First-principles data

When a Ga dangling bond (backed by three As) with Si in place of the Ga near the interface of Al2O3 on In0.5Ga0.5As(110) (1.1 Å deep in In0.5Ga0.5As, from interface 1 at its top (110) face bordering Al2O3) is calculated with TASK (remark: one site in one model; one charge is only metastable; the same calculation in HSE06 missed its lab check), the transition level above valence band of In0.5Ga0.5As (+2/+1) is -0.13 eV.